Simulation summary

| formula | space group | case | functional | result |
|---|---|---|---|---|
| Ni3Pd3GeSi2 | P-6 | - | RPBE | density of states N(E) averaged over approximately EF ± 0.2 eV 0.245 states/eV per atom |
| Rh3Si2 | P-3m1 | +1% biaxial strain in the (0001) plane | MACE-MPA-0 (machine-learned potential) | volume per atom 14.2 Å3/atom |